{"compound": "SrTa4W3As2 (strontium tantalum tungsten arsenide)", "space_group": "P4/mmm, tetragonal", "method": "DFT-r2SCAN", "total magnetic moment per atom [μB/atom]": 0.00}
{"compound": "Pt2HfAl intermetallic", "space_group": "P63/mmc, hexagonal", "method": "r2SCAN+rVV10", "total magnetic moment per atom [μB/atom]": 0.00}
{"compound": "Rh(100) surface at 600 K under an incident Rh flux of 0.05 ML/s", "method": "PBE hop and exchange barriers with kinetic Monte Carlo", "fraction of atoms that exchange places with seed atoms [%]": 0.0}
{"compound": "SnLi6Ge2O9", "space_group": "C2, monoclinic", "method": "DFT-r2SCAN", "energy above the convex hull of competing phases [meV/atom]": 11}
{"compound": "Hg incorporated into Al12Ga20In4N36", "method": "HSE06 configuration-coordinate curves (equal parabolas), with PBE+U band edges corrected to HSE06", "barrier to non-radiative hole capture [eV]": 0.408}
{"compound": "Ac2CeO4S", "space_group": "R-3m, rhombohedral", "system": "ion: O, by: vacancy, directions: 1", "method": "r2SCAN+U (on a learned potential's structures, which DFT didn't relax again where its forces were small, with any size correction from that potential's own relaxations)", "migration barrier for vacancy-mediated O diffusion [eV]": 0.21}
{"compound": "Si: silicon with 1 C, 2 N and 1 H added, and 1 Si removed, in charge state +1, structure 57fdb9", "method": "Our DFT code (PBEsol)", "energy relative to the starting structure [eV]": -0.30}
{"compound": "AlOBr", "space_group": "Pmmn, orthorhombic", "method": "r2SCAN+D4", "crystallographic density D_x [g/cc]": 4.12, "energy above the convex hull of competing phases [meV/atom]": 53}
{"compound": "Na2PbF6 (sodium lead fluoride)", "space_group": "Immm, orthorhombic", "method": "r2SCAN with spin-orbit coupling", "r2SCAN+SOC band gap [eV]": 2.98}
{"compound": "Lu2TeO6", "space_group": "P321", "method": "DFT-r2SCAN", "theoretical minimum direct energy gap [eV]": 3.96}
{"compound": "Cs2AgRhCl6 (cesium silver rhodium chloride)", "space_group": "Fm-3m, cubic", "system": "interstitial hydrogen", "method": "the study of a defect (r2SCAN+rVV10, against HSE06's band edges)", "formation energy of the defect with the Fermi level at mid-gap, under growth conditions that favour it [eV]": 1.10, "formation energy of H_i⁺ at the VBM [eV]": -0.04}
{"compound": "(Li, O) defect pair in the Ga18In18N36 layer (d = 10 nm)", "method": "VASP (HSE06 on PBE+U geometries)", "defect level position above E_v [eV]": 0.7201, "capture barrier for electrons [eV]": 0.0474, "log10 of the nonradiative SRH lifetime [s]": -9.04}